compound	system	method	result
bare Ru(0001)	ordered monolayer of the alkyne C12H5F17 (R-C≡CH → RCC* + ½ H2, R = 1H,1H,2H,2H-perfluorodecyl), 2.27 molecules per nm², 1 per cell	rev-vdW-DF2	gauche defect count of the molecular tails 0 per cell; mean count of surface attachment bonds 6 per molecule; mean C_ads–Ru_surf bond length 2.17 angstrom
bare (100)-oriented TiC surface	ordered monolayer of the thiol C18H38S (R-SH → RS* + ½ H2, R = octadecyl), 3.57 molecules per nm², 1 per cell	rev-vdW-DF2	gauche defect count of the molecular tails 0 per cell; mean count of surface attachment bonds 3 per molecule; distance from the adsorbed molecule's S to the surface C it is bonded to 1.81 angstrom; mean S_ads–Ti_surf bond length 2.53 angstrom